* chalcopyrite MgSnAs2: r2SCAN+rVV10 magnetization M 0.0 Bohr magnetons per atom
* SnGeN2 (I-42d): r2SCAN+rVV10 E_f 0.3 eV/atom
* CoGa2VTe6 (P21/m): r2SCAN+rVV10 E_f -0.3 eV/atom
* Ni3RuSb3 (P63/mmc): r2SCAN+rVV10 magnetization M 0.0 Bohr magnetons per atom
* monoclinic LaAl2PBr6 (P2/c, No. 13): r2SCAN+rVV10 density 3.59 g/cm3, cohesive energy 3.88 eV/atom
* SnNb2O5 (Pmmm): r2SCAN+rVV10 density 6.88 g/cm3, energy relative to competing phases 294 meV/atom, cohesive energy 6.18 eV/atom, D(E_F) 0.16 per eV per atom
* orthorhombic CrAgGe2 (Amm2, No. 38): r2SCAN E_f 0.0 eV/atom
* orthorhombic Sr2Mo2O5 (Cmcm, No. 63): r2SCAN maximum on-site magnetic moment 0.86 μ_B, magnetization 0.00 T, abs(P(E_F)) 0.00 %
* tetragonal Nb2Cr4C3 (P4/mmm, No. 123): r2SCAN cell volume per atom 12 Å^3/atom
* orthorhombic Gd2RuO5 (Pnma, No. 62): HSE06 calculated direct band gap 2.06 eV
* rhombohedral Li3MnAl3O7 (R3m, No. 160): r2SCAN+U magnetization M 0.0 Bohr magnetons per atom
* Cu9Ta16O48 (Fmmm): r2SCAN density 8.24 g/cm3, energy relative to competing phases 4 meV/atom, cohesive energy 6.63 eV/atom, D(E_F) 0.20 per eV per atom